DFT results

We ran r²SCAN on CsCl-type ScMg and found that its ΔEf is -0.04 eV per atom.
We ran r²SCANh on spinel ZnGa2O4 (Fd-3m) and found that its ΔEf is -2.04 eV per atom.
We ran r²SCAN on BaLaCuS3 (#62) and found that its ΔEf is -2.00 eV per atom.
We ran r²SCAN+U on Ba2V2Te2O11 (#11) and found that its ΔEf is -2.32 eV per atom.
When BiAl(BO3)2 (#5) is calculated with PBE0, the ΔEf is -2.37 eV per atom.
We ran r²SCAN+rVV10 on MgAu2GeSe4 (#82) and found that its ΔEf is -0.36 eV per atom.
When RaPtS2 (#63) is calculated with r²SCAN+U, the ΔEf is -1.37 eV per atom.
We ran r²SCAN on YIr2B2 (#70) and found that its ΔEf is -0.84 eV per atom.
We ran r²SCAN on Ag3SbO4 (#91) and found that its ΔEf is -0.77 eV per atom.
When InV2O5 (C2/c) is calculated with r²SCAN, the ΔEf is -2.37 eV per atom.
When InTa2Se4 (#44) is calculated with r²SCAN, the ΔEf is -0.83 eV per atom.
When half-Heusler TiPtSn is calculated with r²SCAN+rVV10, the ΔEf is -0.93 eV per atom.
We ran r²SCAN on CaNi7O12 (Im-3) and found that its ΔEf is -1.25 eV per atom.
We ran r²SCAN on La2PdAs2 (#194) and found that its ΔEf is -1.57 eV per atom.
When ZrSeS (#156) is calculated with r²SCAN+D4, the ΔEf is -1.69 eV per atom.
When ScTi4N5 (#71) is calculated with r²SCAN, the ΔEf is -1.98 eV per atom.